Calculated properties

Formula  Symmetry  System  Theory  Phonon thermal conductivity (κ<sub>ph</sub>) [W/mK]  Lattice thermal conductivity κ<sub>pure</sub> of isotopically pure material [W/mK]  Lattice thermal conductivity at a crystallite size of 100 nm [W/mK]  Thermal diffusivity of the lattice [mm²/s]  Heat capacity at constant volume (C<sub>v</sub>) [MJ/(m³ K)]  Heat-capacity-weighted relative anharmonic linewidth (% of phonon frequency)
LaScSe<sub>3</sub>  Pnma, #62  at 300 K  r²SCAN+rVV10  1.6  1.6  1.4  0.99  1.63  1.8